PBEsol on HSE06 geometries predicts that a nitrogen vacancy defect (Vac_N) in beta-trisilicon tetranitride (charge 0, spin 1/2, on the N site with 3 Si at a mean 1.73 Å, about Cs symmetry, nucleus: N with 3 Si at 1.72 to 1.75 Å, 4.59 Å from the atom with the most spin) has an a_iso(¹⁴N) of 18.8 MHz, a ¹⁴N anisotropic hyperfine constant b (A∥ = a + 2b) of 2.82 MHz, an e²Qq/h (¹⁴N) of -2.07 MHz and a Voronoi atomic spin population ρ of 0.059 electrons.

r2SCAN on HSE06 geometries predicts that cobalt in an interstitial position (Coᵢ) in wurtzite gallium mononitride (charge +1, spin 1, about C3v symmetry, nucleus: N with 4 Ga at 1.94 to 2.06 Å and 1 Co at 2.13 Å, 2.13 Å from the atom with the most spin, mean of 3 alike) (remark: in a test radical the isotropic part was over 25% off the all-electron value) has an a_iso(¹⁴N) of 6.74 MHz and a ¹⁴N anisotropic hyperfine constant b (A∥ = a + 2b) of 0.96 MHz.

r2SCAN on HSE06 geometries predicts that interstitial nitrogen (Nᵢ) in wurtzite aluminium nitride (charge 0, spin 1/2, about Cs symmetry, nucleus: N with 4 Al at 1.86 to 1.91 Å, 2.8 Å from the atom with the most spin, mean of 2 alike) (remark: in a test radical the isotropic part was over 25% off the all-electron value) has an a_iso(¹⁴N) of 3.36 MHz and a ¹⁴N anisotropic hyperfine constant b (A∥ = a + 2b) of 1.07 MHz.